DFT results

According to mBJ, a substitutional Mn impurity at the Cr site in spinel magnesium chromite (25% Mn doping) (remark: not the ground state) has a net μ_spin per cell of 13 Bohr magnetons and a largest single-site spin moment (m_max) of 3.589 Bohr magnetons.

According to PET-MAD-S 1.6 (machine-learned potential), a substitutional As impurity at the Te site in Sb2Se2Te (space group R3m) (site fraction 1/7) (remark: doubtful: it includes the strain energy of another functional's geometry) has a substitution energy of 0.37 eV.

At the PBEsol+D3(BJ) level, CsKNaAlH6 (space group F-43m) shows a B0 of 31 GPa.

At the HSE03 level, the (11-20) surface of SnGeSeTe (space group R3m) (8.3 Å film) shows a computed bandgap energy of 0.86 eV.

According to DFT (PBEsol), a substitutional Si impurity at the Ga site in AuGaAl (space group I-4m2) (+4.5% biaxial strain in the (001) plane, 1/8 doping) has a lattice parameter along the a axis of 4.450 Å, a cell parameter along the c axis of 5.653 Å, an average distance from the impurity site to the 10 nearest atoms of 2.869 Å and a change in average atomic volume of -0.637 %.

According to DFT (LDA), CdZnSnO4 (space group Imma) has a heat of formation of -1.60 eV per atom.

According to PBE+D3(BJ), ReMoS2Se2 (space group C2/m) has a lattice parameter along the a axis of 25.44 Å, a lattice constant b of 3.171 Å, a cell parameter along the c axis of 5.523 Å and a β (conventional cell) of 102.4 deg.

At the MACE-MPA-0 (machine-learned potential) level, TiIrO4 (space group Cmmm) shows a lowest optical phonon frequency at Γ (imaginary shown as negative) of -174.2 cm⁻¹.

According to HSE06@PBE, the (010) surface of orthorhombic BaCl2 (space group Pnma) (7.0 Å film) has a valence band maximum below the vacuum level of 7.97 eV.

According to DFT (r2SCAN), WC-type molybdenum mononitride (11-20) (8.6 Å thick film) has a density of states within about 0.2 eV of the Fermi energy of 0.564 states/eV per atom.

At the DFT (r2SCAN) level, L12 AlCu3 shows a volume of 12.1 Å^3/atom.

According to DFT (PBEsol), Zr4Nb2CN5 (space group P3m1) (far pair) (remark: doubtful) has a pair interaction energy (negative = attractive) of -0.480 eV.